First-principles data

In2B2P3Sb (No. 35) / PBE / density of states N(E) averaged over approximately EF ± 0.2 eV 0.318 states/eV per atom
Nb2SSe2Te (No. 156) / rev-vdW-DF2 / density of states N(E) averaged over approximately EF ± 0.2 eV 1.020 states/eV per atom
NiFeMn (No. 44), (001) biaxial strain, ε = -2.4% / vdW-DF-cx (remark: doubtful: the average over energy may be far from the value at the Fermi level itself, and can even change the other way) / density of states N(E) averaged over approximately EF ± 0.2 eV 1.422 states/eV per atom
rhombohedral nickel carbide / PBE / density of states N(E) averaged over approximately EF ± 0.2 eV 0.664 states/eV per atom
GaAgCaSb2 (No. 156), (10-10) biaxial strain, ε = +1% / SCAN / density of states N(E) averaged over approximately EF ± 0.2 eV 0.270 states/eV per atom
Sn2Cd2Ti2Zr (No. 69) / LAK / density of states N(E) averaged over approximately EF ± 0.2 eV 0.680 states/eV per atom
ordered Sn0.5Ge0.5Pb2 (No. 156) / PBEsol / density of states N(E) averaged over approximately EF ± 0.2 eV 0.224 states/eV per atom
NiCo2Fe (No. 156) / r2SCAN / density of states N(E) averaged over approximately EF ± 0.2 eV 0.620 states/eV per atom / mean Fermi speed 3.915 10⁵ m/s / spin polarization near the Fermi level -59.08 % / maximum atom-resolved spin moment 2.810 μ_B
Zr2CH (No. 166) / r2SCAN / density of states N(E) averaged over approximately EF ± 0.2 eV 0.474 states/eV per atom / mean Fermi speed 4.460 10⁵ m/s
Hf3ZrCN3 (Pmm2), -1% biaxial strain in the (001) plane / PBEsol / density of states N(E) averaged over approximately EF ± 0.2 eV 0.280 states/eV per atom / strain energy per atom 4.353 meV/atom / avg. in-plane stress (+ = tension) -5.998 GPa
GeSSe, two-dimensional (2D) nanosheet, cell parameters taken from TiSSe / PBE / density of states N(E) averaged over approximately EF ± 0.2 eV 0.249 states/eV per atom
MoWLa2N6 (No. 25), at 10 GPa / PBE / density of states N(E) averaged over approximately EF ± 0.2 eV 0.117 states/eV per atom
ordered Ta0.4Nb0.6N (No. 187), (0001) biaxial strain, ε = -1.5% / PBEsol (remark: doubtful) / density of states N(E) averaged over approximately EF ± 0.2 eV 0.066 states/eV per atom
MoHfN2 (No. 187), -1.6% strain applied along the [1-100] axis / LDA / density of states N(E) averaged over approximately EF ± 0.2 eV 0.419 states/eV per atom
NiPt2Co (No. 156), (0001) biaxial strain, ε = +3% / LDA / density of states N(E) averaged over approximately EF ± 0.2 eV 1.196 states/eV per atom / mean Fermi speed 2.955 10⁵ m/s / spin polarization near the Fermi level -62.31 % / maximum atom-resolved spin moment 1.922 μ_B
NaInO (No. 123), (001) biaxial strain, ε = +2.4% / WC / density of states N(E) averaged over approximately EF ± 0.2 eV 0.224 states/eV per atom / mean Fermi speed 5.338 10⁵ m/s
ZnCuAs (No. 216) / PBE / density of states N(E) averaged over approximately EF ± 0.2 eV 0.113 states/eV per atom
indium monosulfide (InS) (No. 62) / PBE / density of states N(E) averaged over approximately EF ± 0.2 eV 0.230 states/eV per atom / ΔE (vs. Pnnm phase) 107.8 meV/atom
CdGa2Bi2 (Cmmm), on the lattice of CdAl2Bi2 / r2SCAN / density of states N(E) averaged over approximately EF ± 0.2 eV 0.480 states/eV per atom
ordered Hf0.5Zr0.5N (No. 164), +1.5% strain applied along the [11-20] axis / LDA / density of states N(E) averaged over approximately EF ± 0.2 eV 0.270 states/eV per atom / strain energy per atom 3.633 meV/atom / applied uniaxial stress (σ > 0 for tension) 7.028 GPa
Yb2RbTlS2Se2 (R3m), -3.6% biaxial strain in the (0001) plane / r2SCAN (remark: doubtful) / density of states N(E) averaged over approximately EF ± 0.2 eV 1.390 states/eV per atom
Ge3Si2C (No. 156) / GFN1-xTB (tight binding) / density of states N(E) averaged over approximately EF ± 0.2 eV 0.096 states/eV per atom / arithmetic mean of the Voigt and Reuss shear moduli 25.81 GPa / E_Hill 70.72 GPa / single-crystal elastic constant C11 115.9 GPa / single-crystal elastic constant C12 89.14 GPa / single-crystal elastic constant C13 57.10 GPa
CoFe3 (No. 25), cell parameters taken from Ru3Co / rSCAN / density of states N(E) averaged over approximately EF ± 0.2 eV 0.520 states/eV per atom / mean Fermi speed 4.474 10⁵ m/s / spin polarization near the Fermi level -49.55 % / maximum atom-resolved spin moment 2.934 μ_B
La2TiRuO6 (P4/mmm) / LDA / density of states N(E) averaged over approximately EF ± 0.2 eV 0.293 states/eV per atom